First-principles data

Q: What does LDA give for CaMnO₂ in C2/m, monoclinic?
A: The computed band gap is 0.9 eV.

Experiment gives Be2C (Fm-3m) a refractive index of 2.635.
Q: What does PBEsol give for diberyllium carbide in Fm-3m, cubic?
A: The lowest optical phonon at the zone centre (negative if imaginary) is 652.9 cm⁻¹, the mean electronic relative permittivity is 7.003, the long-wavelength refractive index (mean over directions) is 2.646 and the birefringence (extraordinary less ordinary index) is 0.000.

Task: estimate the MACE-MPA-0 (machine-learned potential) result for HfNb₄C₅ in R-3m, rhombohedral.
Answer: bulk modulus 320 GPa

Task: estimate the revPBE result for SnZn₅S₆ in P3m1, trigonal.
Answer: mean electron mass 0.95 electron masses

Task: estimate the GFN1-xTB (tight binding) result for SnSi₂Ge₃ in Cc, monoclinic.
Answer: elastic Debye temperature 317.0 K

Task: estimate the r2SCAN result for BiSbSe₂Te in R3m, rhombohedral (remark: doubtful: it includes the strain energy of another functional's geometry).
Answer: energy of formation -0.2 eV per atom

Q: What does HSE06 give for Cd₅ZnO₆ in P-3m1, trigonal (at 20 GPa)?
A: The computed smallest direct gap is 1.369 eV.

Task: estimate the LDA result for ScSb₃Se₄Te₂ in R3m, rhombohedral (+0.5% biaxial strain in the (0001) plane).
Answer: volume 27 Å³ per atom

Task: estimate the PBEsol result for an ultrathin sheet of gallium monosulfide (+1.5% uniaxial strain in its plane, at right angles to a shortest lattice vector).
Answer: height between the outermost atoms 4.596 Å, longest distance from Ga to its first shell of neighbours 2.435 Å and transverse strain in the plane -0.348 %

Q: What does LDA give for LaYAl₂O₆ in I-42m, tetragonal (remark: doubtful: it includes the strain energy of another functional's geometry)?
A: The energy of formation is -3.6 eV per atom.

Task: estimate the PBEsol result for Mg₂AgBiO₄ in Pmc2₁, orthorhombic.
Answer: density of states within about 0.4 eV of the Fermi level 0.275 states/eV per atom

Task: estimate the PBE+U result for NaAgCr₃O₇ in Fmmm, orthorhombic.
Answer: largest spin moment on one atom 2.620 μB

Task: estimate the PBEsol result for FeGa₄ in Im-3m, cubic (remark: doubtful).
Answer: computed band gap 0.0 eV

Q: What does MACE-MPA-0+D3(BJ) (machine-learned potential) give for LiBiHf2O6 in C2/m?
A: The shear modulus (Hill average) is 24.32 GPa, the Young's modulus (Hill average) is 58.64 GPa, the Poisson's ratio (Hill average) is 0.206, the longitudinal speed of sound in a polycrystal is 3.003 km/s, the transverse speed of sound in a polycrystal is 1.828 km/s and the elastic Debye temperature is 242.4 K.

Task: estimate the LDA result for ordered Sn₀.₁Si₀.₄Ge₀.₅ in R3m, rhombohedral (-3% biaxial strain in the (0001) plane).
Answer: density of states within about 0.2 eV of the Fermi level 0.101 states/eV per atom

Q: What does r2SCAN+D3(BJ)-ATM give for Ti₆AlSiC₄ in P-6m2, hexagonal (+2% biaxial strain in the (0001) plane)?
A: The energy relative to the unstrained cell is 12.36 meV/atom and the mean in-plane stress, positive in tension is 7.979 GPa.

Q: What does LDA give for SrNbSbS₆ in P312, trigonal (-1.5% uniaxial strain along [0001])?
A: The lattice constant a is 6.427 Å, the lattice constant c is 6.001 Å, the density is 3.826 g/cm³, the mean distance to the nearest neighbour is 2.485 Å, the shortest distance from S to its first shell of neighbours is 2.418 Å and the longest distance from S to its first shell of neighbours is 2.496 Å.

Q: What does r2SCAN give for ordered W₀.₆Mo₀.₄ in C2/m, monoclinic (+1.6% biaxial strain in the (001) plane, other dimensions held)?
A: The density of states within about 0.2 eV of the Fermi level is 0.471 states/eV per atom, the energy relative to the unstrained cell is 16.60 meV/atom and the mean in-plane stress, positive in tension is 10.40 GPa.

Q: What does rSCAN give for ordered Mg₀.₅Cd₀.₅SnO₃ in R3, rhombohedral (remark: doubtful: it includes the strain energy of another functional's geometry)?
A: The energy of formation is -2.0 eV per atom.

Q: What does vdW-DF-C09 give for Zr₄WC₅ in R-3m, rhombohedral (-1% biaxial strain in the (0001) plane)?
A: The volume is 12 Å³ per atom.

Q: What does LDA give for Na2WO4 in Fd-3m (-3% uniaxial strain along [111])?
A: The hole mass (harmonic mean over directions) is 4.000 m_e.

As measured, Cu2Sb (P4/nmm) has a = 4, c = 6.092 Å (tetragonal) and a density of 8.339 g/cm³.
Task: estimate the PBE result for Cu2Sb in P4/nmm.
Answer: lattice constant a 4.032 Å, lattice constant c 6.144 Å, density 8.272 g/cm³, mean distance to the nearest neighbour 2.616 Å, shortest distance from Sb to its first shell of neighbours 2.669 Å and longest distance from Sb to its first shell of neighbours 2.860 Å

Task: estimate the PBE result for baddeleyite-type hafnium(IV) oxide (at 7.5 GPa).
Answer: mean electron mass 1.28 electron masses

Task: estimate the LAK result for Bi2FeAlO6 in P4/mmm (remark: doubtful).
Answer: net moment 0.5 μB per atom